Calculated properties

Compound & Case & Theory & Remark & ΔE$_{ads}$ (negative means binding) [eV] \\
\hline
H2O adsorbed on amorphous SiO2 with 4.1 OH per nm² & coverage 0.69 per nm², intact & RPA+rSE@PBEsol//r2SCAN+rVV10 & the same calculation in CCSD(T)-corrected RPA+rSE missed its lab check; one small patch, and a learned potential made the glass; the surface is metastable, as it has a lower form & -0.74 \\
TiCl$_4$ on chlorinated monoclinic HfO$_2$($\bar{1}$11) with 2.3 singly coordinated (terminal) and 6.9 bridging Cl per nm² & molecular adsorption, coverage 0.76 nm⁻² & RPA@PBEsol//r2SCAN+rVV10 & not checked against measurements & -0.34 \\
HCl adsorbed on Si(100)-(2×1), with one Br on each dimer atom & coverage 0.85 per nm², intact & RPBE-D3//r2SCAN+rVV10 & not checked against measurements & -0.18 \\